Computed values

compound & space group & system & theory & result \\
\hline
orthorhombic MnZr & Cmmm & cell parameters taken from NbMn & rSCAN & electronic density of states at the Fermi level N(E$_F$) 1.256 states/eV per atom; average v$_F$ 4.161 10⁵ m/s; near-E$_F$ spin polarization -25.57 %; maximum local spin moment 2.614 μB \\
orthorhombic MoNbO$_4$ & Cmmm & - & rSCAN & electronic density of states at the Fermi level N(E$_F$) 0.566 states/eV per atom \\
Co3Se4 & C2/m & - & r²SCAN & electronic density of states at the Fermi level N(E$_F$) 0.473 states/eV per atom; near-E$_F$ spin polarization -8.19 %; maximum local spin moment 1.231 μB \\
cubic O$_3$PbRu & Pm$\bar{3}$m & at p = 2.5 GPa & RPBE & electronic density of states at the Fermi level N(E$_F$) 0.468 states/eV per atom; near-E$_F$ spin polarization -11.51 %; maximum local spin moment 1.179 μB \\
ScGe2InTe5 & P3m1 & -0.5% biaxial strain in the (0001) plane & rVV10 & electronic density of states at the Fermi level N(E$_F$) 0.173 states/eV per atom; energy difference ΔE with respect to the unstrained lattice 0.372 meV atom⁻¹; average in-plane stress (tensile positive) -0.369 GPa \\
rock-salt ScSb & Fm-3m & - & PW91 & electronic density of states at the Fermi level N(E$_F$) 0.172 states/eV per atom; average v$_F$ 6.757 10⁵ m/s \\
InBi & Pmmn & -3% biaxial strain in the (001) plane & RPBE+D3 & electronic density of states at the Fermi level N(E$_F$) 0.451 states/eV per atom \\
orthorhombic Au$_4$P$_4$PbSn & Amm2 & - & revPBE & electronic density of states at the Fermi level N(E$_F$) 0.344 states/eV per atom \\
TaV2MoCN3 & P3m1 & +2.4% biaxial strain in the (0001) plane & r²SCAN & electronic density of states at the Fermi level N(E$_F$) 0.274 states/eV per atom; energy difference ΔE with respect to the unstrained lattice 22.29 meV atom⁻¹; average in-plane stress (tensile positive) 14.82 GPa \\
tetragonal As$_2$CuNiSr & I$\bar{4}$m2 & under uniaxial strain of +3% in the [100] direction & r²SCAN & electronic density of states at the Fermi level N(E$_F$) 0.406 states/eV per atom; energy difference ΔE with respect to the unstrained lattice 4.802 meV atom⁻¹; longitudinal stress in uniaxial tension (+) or compression (−) 2.419 GPa \\
HfTiGe2 & P21/m & on the lattice of HfTiSi2 & PBEsol+D3(BJ) & electronic density of states at the Fermi level N(E$_F$) 0.176 states/eV per atom \\
TaO2 & - & sheet & GGA-PBEsol & electronic density of states at the Fermi level N(E$_F$) 0.646 states/eV per atom \\